Calculated properties

Compound; Case; Theory; Largest lasting moment of a d shell in the paramagnet [μB]; Largest instantaneous moment of a d shell [μB]; Mass enhancement of the quasiparticles
CoIr₃Ru; (001)-cut slab, ~10 Å thick, indexed on the ordered crystal's axes, outermost Ir replaced by Rh; PBEsol+DMFT; 0.520; 1.663; 1.424